{"formula": "ordered Hf0.375Zr0.625N", "sg": "#166", "case": "Ti_Zr (site 3 of 3), 1-in-10 replacement", "xc": "r2SCAN+SOC", "D(E) averaged from about 0.4 eV below to about 0.4 eV above E_F [states/eV per atom]": 0.315}
{"formula": "RbY2TlS4", "sg": "#187", "case": "(11-20) slab, t_film = 10.0 Å", "xc": "DFT-r2SCAN", "surface energy [J m-2]": 0.68}
{"formula": "CoPt5", "sg": "#189", "case": "Al_Pt (next to 2 Co and 10 Pt), 1-in-30 replacement", "xc": "DFT-r2SCAN", "remark": "doubtful", "net spin magnetization integrated over the cell [Bohr magnetons]": 24}
{"formula": "Ruddlesden-Popper Ba2ZrO4", "case": "Co_Zr, 1-in-5 replacement", "xc": "DFT-r2SCAN", "a-axis length [Å]": 4.154, "c-axis length [Å]": 13.43, "average nearest-neighbor distance at the 6-coordinate dopant site [Å]": 2.002, "lattice volume change on a per-atom basis [%]": -2.325}
{"formula": "diindium pentatelluride (In2Te5)", "sg": "#12", "case": "2D sheet, 3L", "xc": "DFT (LDA)", "VBM depth below vacuum [eV]": 5.07}
{"formula": "HfNb2Mo3N6", "sg": "#149", "case": "Ta_Nb (site 2 of 2), 1-in-6 replacement", "xc": "DFT-HSE06", "remark": "doubtful: it includes the strain energy of another functional's geometry", "ΔE_sub [eV]": 0.08}
{"formula": "MoSiGe", "sg": "#153", "xc": "DFT (LDA)", "remark": "doubtful", "RI at 589 nm": 4.988, "Im(ñ) at 589 nm": 2.630}
{"formula": "RuZnO4", "sg": "P2/c", "xc": "optPBE-vdW", "remark": "doubtful: it includes the strain energy of another functional's geometry", "heat of formation [eV atom⁻¹]": -1.18}
{"formula": "FePt3Ga", "sg": "#15", "case": "(010) slab, t_film = 14.5 Å", "xc": "DFT-HSE06", "total magnetic moment per atom [μB/atom]": 0.84}
{"formula": "ScPd6Ga2", "sg": "#12", "case": "(010) slab, t_film = 6.7 Å", "xc": "DFT-r2SCAN", "remark": "doubtful: the cells may differ in a second way, such as a distortion that only some of them made, so their differences needn't come from the stated change", "surface energy [J m-2]": 1.26}
{"formula": "Sc10Sn3Sb3", "sg": "#157", "xc": "DFT-r2SCAN", "a-axis length [Å]": 8.424, "c-axis length [Å]": 6.016}
{"formula": "V2Mo13", "sg": "#2", "case": "(100) slab, t_film = 10.2 Å", "xc": "DFT-HSE06", "theoretical band gap [eV]": 0.00}
{"formula": "sulphotsumoite (Bi3Te2S)", "case": "Co_Bi (next to 6 Te), 1-in-18 replacement", "xc": "DFT-HSE06", "remark": "doubtful: it includes the strain energy of another functional's geometry", "ΔE_sub [eV]": 1.16}
{"formula": "YSc5AlN7", "sg": "#8", "case": "C_N (site 2 of 7), 1-in-14 replacement", "xc": "DFT-r2SCAN", "a-axis length [Å]": 14.11, "b-axis length [Å]": 3.195, "c-axis length [Å]": 7.875, "average nearest-neighbor distance at the 6-coordinate dopant site [Å]": 2.289, "lattice volume change on a per-atom basis [%]": 1.379}
{"formula": "Ir6Al2B", "sg": "#225", "case": "(111) slab, t_film = 9.1 Å", "xc": "vdW-DF-cx", "remark": "doubtful: it includes the strain energy of another functional's geometry", "surface energy [J m-2]": 2.85}
{"formula": "PtCu2Zn3", "sg": "#164", "xc": "DFT-PBEsol", "remark": "doubtful", "D(E) averaged from about 0.4 eV below to about 0.4 eV above E_F [states/eV per atom]": 0.286}
{"formula": "Y3Pd2", "sg": "#148", "case": "neutral Pd_i, 30-atom simulation cell", "xc": "DFT-HSE06", "D(E) averaged from about 0.4 eV below to about 0.4 eV above E_F [states/eV per atom]": 0.732}
{"formula": "AgAl6", "sg": "R-3m", "case": "(11-20) surface, 4.3 Å film", "xc": "DFT-r2SCAN", "D(E) averaged from about 0.2 eV below to about 0.2 eV above E_F [states/eV per atom]": 0.421}
{"formula": "PoHgSe2", "sg": "C2/m", "case": "sheet, 1 layer", "xc": "r2SCAN+D3(BJ)", "heat of formation [eV atom⁻¹]": 0.02}
{"formula": "Si5C", "sg": "#36", "xc": "DFT-r2SCAN", "D(E) averaged from about 0.4 eV below to about 0.4 eV above E_F [states/eV per atom]": 0.065}
{"formula": "PtAgCu5Al", "sg": "#160", "case": "(11-20) slab, t_film = 6.2 Å", "xc": "DFT-r2SCAN", "surface energy [J m-2]": 1.42}
{"formula": "Mn2Ni3Si", "sg": "#194", "case": "Zn_Si, 1-in-6 replacement", "xc": "HSE03", "D(E) averaged from about 0.4 eV below to about 0.4 eV above E_F [states/eV per atom]": 0.359, "spin polarisation in the vicinity of the Fermi level [%]": -7.25, "net spin magnetization integrated over the cell [Bohr magnetons]": 56.29, "largest local magnetic moment (spin contribution) [Bohr magnetons]": 4.249}
{"formula": "ScBiS3", "sg": "#11", "case": "(100) slab, t_film = 12.2 Å", "xc": "DFT-r2SCAN", "VBM depth below vacuum [eV]": 6.84}
{"formula": "Sr2LaCu9", "sg": "#12", "case": "Zn_Cu (site 3 of 3), 1-in-27 replacement", "xc": "DFT-HSE06", "D(E) averaged from about 0.4 eV below to about 0.4 eV above E_F [states/eV per atom]": 0.408}
{"formula": "In4GaAsSb4", "sg": "Imm2", "xc": "PET-MAD-S 1.6 (machine-learned potential)", "modulus of rigidity (Hill average) [GPa]": 23.40, "Young's modulus (Voigt–Reuss–Hill average) [GPa]": 60.02, "ν_VRH": 0.282, "hardness (Vickers, empirical estimate) [GPa]": 3.533, "polycrystalline longitudinal sound velocity [km s⁻¹]": 3.714, "v_t (polycrystal) [km s⁻¹]": 2.045}
{"formula": "CoNiAl2", "sg": "#123", "xc": "DFT-r2SCAN", "remark": "doubtful", "atomic orbital magnetic moment (most magnetic element) [Bohr magnetons]": 0.017}
{"formula": "Y5Ir2", "sg": "#15", "case": "(001) slab, t_film = 10.6 Å", "xc": "DFT (LDA)", "E_vac − E_F [eV]": 2.80}
{"formula": "Mg2CrFeAl2O8", "sg": "#44", "xc": "DFT-r2SCAN", "remark": "not the ground state", "theoretical band gap [eV]": 0.39}
{"formula": "TiMo7", "sg": "R-3m", "case": "neutral Ti vacancy, 32-atom cell, Ti-rich", "xc": "PET-OMat-S (machine-learned potential)", "E_f [eV]": 3.64}
{"formula": "Ti2Al3", "sg": "#139", "case": "(100) slab, t_film = 4.2 Å", "xc": "DFT-PBEsol", "surface energy [J m-2]": 1.73}
{"formula": "KIn5S8", "sg": "#12", "case": "neutral V_In (site 3 of 3), 28-atom simulation cell", "xc": "HSE03", "net spin magnetization integrated over the cell [Bohr magnetons]": 1}
{"formula": "PdAgO3", "sg": "#65", "case": "neutral V_O (3-fold site), relative to the pure elements, supercell of 30 atoms", "xc": "DFT-PBEsol", "E_f [eV]": 1.46}